DFT results

MgPd [P4/mmm] by DFT-r2SCAN => ΔHf -0.7 eV atom⁻¹
GdPd2Au3 [Imm2] by DFT-r2SCAN => ΔHf -0.6 eV atom⁻¹
Ti3Pt7 [C2/m] by DFT-r2SCAN => ΔHf -0.9 eV atom⁻¹
Mg3Pd [Cmcm] by DFT-r2SCAN => ΔHf -0.4 eV atom⁻¹
BaSb2 [Pc] by r2SCAN+rVV10 => ΔHf -0.9 eV atom⁻¹
ScMn2B4 [Immm] by DFT-r2SCAN => ΔHf -0.6 eV atom⁻¹
Zr4CSe5 [C2/m] by DFT-r2SCAN => ΔHf -1.4 eV atom⁻¹
Y4In3Al [P4/mmm] by DFT-r2SCAN => ΔHf -0.6 eV atom⁻¹
RhPd4Ag [Fddd] by DFT-r2SCAN => ΔHf 0.0 eV atom⁻¹
Rb4CaZn3F12 [Im-3m] by DFT-r2SCAN => ΔHf -3.0 eV atom⁻¹
CsPuCl6 [P-31c] by r2SCAN+rVV10 => ΔHf -2.0 eV atom⁻¹
K4Zn3SnF12 [Im-3m] by DFT-r2SCAN => ΔHf -2.7 eV atom⁻¹
Ti2Pt2Cu2InAl [P-4m2] by DFT-r2SCAN => ΔHf -0.7 eV atom⁻¹
TlPbNpCl6 [P-31c] by r2SCAN+U => ΔHf -1.8 eV atom⁻¹
HfFe4Ge6 [I-42m] by DFT-r2SCAN => ΔHf 0.0 eV atom⁻¹
PbH3SBr3 [Cm] by r2SCAN+rVV10 => ΔHf -0.5 eV atom⁻¹
KAu3TiSe4 [P-43m] by r2SCAN+rVV10 => ΔHf -0.6 eV atom⁻¹
Sr2Ir3Zn2 [C2/m] by DFT-r2SCAN => ΔHf -0.3 eV atom⁻¹
CeY3N4 [P2/c] by DFT-r2SCAN => ΔHf -1.9 eV atom⁻¹
Ca3Zn2Ge4 [C2/m] by DFT-r2SCAN => ΔHf -0.6 eV atom⁻¹
Sc4AlC2Sb [P-6m2] by DFT-r2SCAN => ΔHf -0.7 eV atom⁻¹
Cs4PbU3O12 [Im-3m] by DFT-r2SCAN => ΔHf -2.8 eV atom⁻¹
ScFeCo [Imma] by DFT-r2SCAN => ΔHf -0.3 eV atom⁻¹
SrAu2Zn2 [I4/mmm] by DFT-r2SCAN => ΔHf -0.6 eV atom⁻¹